* the reaction CH2C(C)O* → CH2CC* + O* on Al/Cu-terminated η2-CuAl(001) (axes b < c < a): optB88-vdW//rev-vdW-DF2 (remark: the same calculation in rev-vdW-DF2 missed its lab check; the surface itself rearranges) activation energy from the adsorbed reactant 1.13 eV
* a-InGaZnO4 obtained at a quenching rate of 270 K ps⁻¹, Ga atom (bonded to 5 O; to 4 O without the defect; 3.85 Å from the defect) at an O vacancy with one H 3.0 Å away (charge -1; as H on metal; the missing O was bonded to 1 In, 1 Ga and 1 Zn; the metals nearest to the vacant site are Zn at 1.6 Å, In at 2.0 Å, Ga at 2.5 Å, Zn at 3.1 Å and Zn at 3.5 Å): r²SCAN (remark: not checked against measurements; a learned potential made the glass; it may ionize in a larger cell; metals trap two of the electrons, and in HSE06 such forms are almost never as stable as charge +1; includes a lasting rearrangement of the glass; without the cell's charged background, about 0.2 eV higher per unit of positive charge; with the core hole its sign may differ) Ga 1s BE shift (initial state only) vs. mean Ga BE of the defect-free film -0.26 eV, initial-state Ga 1s core-level binding energy shift relative to the same atom in the defect-free structure -0.57 eV
* the reaction N2H4* → NH2NH* + H* on Rh(111) precovered with 1.3 (Cp) per nm², 1.57 nm² cell: harmonic transition-state theory on RPBE//rev-vdW-DF2 log10(k1/s⁻¹), forward step, T = 200 °C 6.6, log10(k1/s⁻¹), forward step, T = 300 °C 7.7, log10(k1/s⁻¹), forward step, T = 400 °C 8.5, log10 kb (s⁻¹ per site, unit coverages) at 300 °C 4.5
* reaction HfCpNCl* → HfCpCl* + N* on Hf/N-terminated HfN(100): r2SCAN+rVV10//rev-vdW-DF2 (remark: the same calculation in rev-vdW-DF2 missed its lab check) activation energy from the adsorbed reactant 2.68 eV
* single copper solute atom on a substitutional site 0.3 Å below the (10-11) surface of ruthenium: BEEF-vdW on rescaled rev-vdW-DF2 geometries (remark: the same calculation in rev-vdW-DF2 missed its lab check on pure metals) substitution energy E_sub (Cu on the Ru site, elemental solid reference states) -0.03 eV, segregation energy E_seg with respect to the same type of site at a depth of 4.4 Å (negative if this site is favoured) -0.88 eV
* amorphous In-Ga oxide (In:Ga = 2:1), O atom (bonded to 2 In and 1 Ga; 2.66 Å from the defect) at an O vacancy holding one H (charge -1; as H on metal; the missing O was bonded to 2 In and 1 Ga; nearest metals Ga at 1.8 Å, In at 2.0 Å, In at 2.4 Å, In at 3.4 Å and In at 3.5 Å): HSE06 on r2SCAN geometries (remark: such values missed their lab check; a learned potential made the glass; it may ionize in a larger cell; metals trap two of the electrons, and in HSE06 such forms are almost never as stable as charge +1; includes a lasting rearrangement of the glass) C_Q(¹⁷O) 4.06 MHz
* NH2/NH-terminated a-Si3N4 (4.3 NH2 nm⁻², 4.3 NH nm⁻²), etch step (*N)3SiF + HF(g) + HF(g) → (*N)2SiF2 + *NH + HF(g) (HF breaking the Si-N back bond, with a second HF as the proton's relay), at the Si atom initially bonded to one F (1.61 Å) and three N (1.74, 1.74, 1.75 Å), 1.74 Å bond cleaved, 1.16 nm² surface cell: RPBE//r2SCAN+rVV10 (remark: r2SCAN+rVV10 missed its lab check on barriers; a barrierless path may exist; a higher saddle may lie on the way; a lower path may exist; a proton is already shared or passed in the adsorbed state; its edge-sharing tetrahedra may be unusually reactive; one patch of a glass that a learned potential made; one site of one small amorphous model; the surface is metastable, as it has a lower form) activation barrier relative to the adsorbed reactants 2.17 eV
* orthorhombic Ta3N5, substitutional B impurity at the N site, Wyckoff position 4c, coordinated by 4 Ta at an average distance of 2.14 Å: DD-RSH-CAM (4+/2+) charge transition level above the VBM 2.00 eV, (4+/2+) charge transition level below the CBM 0.31 eV
* amorphous indium gallium zinc oxide with an atomic ratio of In:Ga:Zn = 3:2:1, In atom (bonded to 6 O; 3.97 Å from the defect) at an O vacancy holding one H (charge +1; as H on metal; the missing O was bonded to 2 In, 1 Ga and 1 Zn; nearest metals In at 2.0 Å, In at 2.1 Å, Ga at 2.7 Å, Zn at 2.9 Å and Zn at 3.0 Å): r²SCAN (remark: not checked against measurements; a learned potential made the glass; without the cell's charged background, about 0.2 eV higher per unit of positive charge; with the core hole its sign may differ) In 1s BE shift (initial state only) vs. mean In BE of the defect-free film -0.26 eV, initial-state In 1s core-level binding energy shift relative to the same atom in the defect-free structure -0.09 eV
* gaseous MoSF2, name: difluorosulfidomolybdenum: G0W0@ωB97X-D3(BJ)//ωB97X-D3(BJ) (remark: not checked against measurements) binding energy of occupied level 1 counted down from the HOMO, degenerate levels counted once 9.5 eV, binding energy of occupied level 2 counted down from the HOMO, degenerate levels counted once 9.9 eV, binding energy of occupied level 3 counted down from the HOMO, degenerate levels counted once 11.1 eV, binding energy of occupied level 4 counted down from the HOMO, degenerate levels counted once 11.6 eV, binding energy of occupied level 5 counted down from the HOMO, degenerate levels counted once 11.7 eV, binding energy of occupied level 6 counted down from the HOMO, degenerate levels counted once 12.1 eV
* α-Al2O3, interstitial Cu atom paired with a substitutional La impurity at the Al site, charge +3, spin 1, about C1 symmetry, nucleus: O with 1 Cu at 1.92 Å and 4 Al at 1.93 to 2.14 Å, 1.92 Å from the atom with the most spin: r2SCAN on HSE06 geometries (remark: the sign means little, as η is near 1) ¹⁷O quadrupole coupling constant -3.30 MHz
* Si–N bond-breaking reaction between OH⁻ and a cluster mimicking silicon nitride (Si(OH)3-NHSiH3) under aqueous conditions, microsolvated by 2 extra waters, 1 mol/L etchant, associative route: B3LYP-D4/C-PCM (remark: this method missed its lab check; ωB97M-V's Si-N barriers are far below those from measured etch rates) increase in Gibbs energy at 25 °C across the pair of points setting the barrier in ωB97M-V 73.2 kJ mol⁻¹
* amorphous Ga-Zn-O with Ga:Zn = 1:1, O atom (bonded to 2 Ga and 2 Zn; to 2 Ga and 1 Zn without the defect; 3.11 Å from the defect) at interstitial H (charge +1; as a hydroxyl; nearest metals Zn at 2.2 Å, Zn at 2.5 Å, Ga at 2.7 Å, Zn at 2.7 Å and Ga at 2.8 Å): r²SCAN (remark: not checked against measurements; a learned potential made the glass; includes a lasting rearrangement of the glass; without the cell's charged background, about 0.2 eV higher per unit of positive charge; with the core hole its sign may differ) O 1s BE shift (initial state only) vs. mean O BE of the defect-free film -0.42 eV, initial-state O 1s core-level binding energy shift relative to the same atom in the defect-free structure -0.10 eV
* reaction MoCl5* → MoCl4* + Cl* on Si-terminated Mo3Si(110) precovered with 7.4 Cl per nm², in-plane cell area 1.35 nm²: rev-vdW-DF2 (remark: the layer rearranges into a higher form than its reference, and a lower one may exist) dTS(Mo-Cl), breaking bond 3.28 Å, ν_imag of the transition state (magnitude, slab frozen) 33 1/cm, net adsorbate charge at the transition state from Bader analysis -1.49 e, zero-point energy contribution to the forward activation barrier 0.03 eV
* amorphous Ga-Zn-O with Ga:Zn = 1:5, Zn atom (bonded to 4 O; 4.00 Å from the defect) at an O vacancy holding one H (charge -1; as H on metal; the missing O was bonded to 4 Zn; nearest metals Zn at 1.9 Å, Zn at 2.0 Å, Zn at 2.1 Å, Zn at 2.2 Å and Zn at 3.4 Å): r²SCAN (remark: not checked against measurements; a learned potential made the glass; it may ionize in a larger cell; metals trap two of the electrons, and in HSE06 such forms are almost never as stable as charge +1; without the cell's charged background, about 0.2 eV higher per unit of positive charge; with the core hole its sign may differ) Zn 1s BE shift (initial state only) vs. mean Zn BE of the defect-free film -0.03 eV, initial-state Zn 1s core-level binding energy shift relative to the same atom in the defect-free structure -0.01 eV
* 4H-SiC (#186), substitutional F impurity at the C site paired with C on the Si site, 4H polytype, charge 0, spin 1/2, on the hexagonal site of Si and the quasi-cubic site of C, about Cs symmetry, nucleus: C with 1 C at 1.57 Å and 3 Si at 1.91 to 2.00 Å, 1.57 Å from the atom with the most spin: r2SCAN on HSE06 geometries net unpaired spin inside the atomic Voronoi polyhedron -0.006 electrons